compound	symmetry	theory	remark	result
Cu	I4/mmm	DFT-LDA	doubtful: the cell is unstable against strain in DFT	elastic constant C11 165.2 GPa; elastic constant C12 199.8 GPa; elastic constant C13 175.6 GPa; elastic constant C33 214.4 GPa; elastic constant C44 109.2 GPa
Ta2MoZn	Fm-3m, no. 225	PET-OMAD-S (machine-learned potential)	-	elastic constant C11 195.5 GPa; elastic constant C12 196.2 GPa; elastic constant C44 76.58 GPa
Ti2PdZn	P4/mmm, no. 123	MACE-MPA-0 (machine-learned potential)	-	elastic constant C11 123.4 GPa; elastic constant C12 132.5 GPa; elastic constant C13 109.2 GPa; elastic constant C33 159.2 GPa; elastic constant C44 60.11 GPa
PbSi4C4Sn	P3m1	PET-OMat-S (machine-learned potential)	-	elastic constant C11 257.3 GPa; elastic constant C12 62.29 GPa; elastic constant C13 34.60 GPa; elastic constant C33 76.42 GPa; elastic constant C44 -16.25 GPa